tetragonal niobium nickel phosphide (Nb$_4$NiP) (P4/mcc), (100) surface plane, terminated by a half layer of P over Nb by DFT (r2SCAN) => workfunction 4.24 eV
monoclinic BS$_2$ (boron disulfide) (P2$_1$/c), Cl atom occupying a S lattice site, 4e site (0.24, 0.03, 0.27) by hybrid DFT (HSE06) => donor level (0/1+) above E$_v$ 1.04 eV, donor level (0/1+) below E$_c$ 2.23 eV, acceptor level (1-/0) above E$_v$ 1.66 eV, acceptor level (1-/0) below E$_c$ 1.61 eV